First-principles data

* Ta2SbS4 (space group R3m): r2SCAN with spin-orbit coupling r2SCAN average energy separation of spin-split bands at the Fermi level 69 meV
* Nb3Pt4Sn4 (space group Pmm2): r2SCAN with spin-orbit coupling r2SCAN average energy separation of spin-split bands at the Fermi level 72 meV
* InNbS2 (space group P-6m2): r2SCAN with spin-orbit coupling r2SCAN average energy separation of spin-split bands at the Fermi level 41 meV
* Au3PbBi2 (space group P-6m2): r2SCAN with spin-orbit coupling r2SCAN average energy separation of spin-split bands at the Fermi level 137 meV
* Nb2Pt3Sn3 (space group Imm2): r2SCAN with spin-orbit coupling r2SCAN average energy separation of spin-split bands at the Fermi level 66 meV